Y2PdPb (Fm-3m) by PBE => net magnetic moment 0.0 μB per atom
Ac2ThGeSe3 (Cc, monoclinic) by r2SCAN+rVV10 => net magnetic moment 0.0 μB per atom
Y2Ir3PtGa4 (P-4m2, tetragonal) by PBE => bulk modulus 141 GPa
ScAl3O6 (R3) by r2SCAN => formation energy -3.4 eV per atom